TiZrN2 (space group P4/mmm), (110) surface, 8.8 Å film by DFT-PBEsol → electronic DOS in a window of about ±0.2 eV centered on the Fermi energy 0.437 states/eV per atom
(111) L12 Fe₃Ni surface (space group Pm-3m, cubic), 6.1-Å-thick slab by DFT-PBEsol → electronic DOS in a window of about ±0.2 eV centered on the Fermi energy 1.152 states/eV per atom, degree of spin polarisation around E_F -56.97 %, largest local spin magnetic moment μ_spin 2.612 Bohr magnetons